Calculated properties

According to ωB97M-V//ωB97X-D3(BJ), the gas-phase dissociation TeH(NiPr2)⁺ → TeH + NiPr2⁺ (rearranged) (remark: not checked against measurements; the ion is at best metastable) has a D(0 K) of -0.97 eV.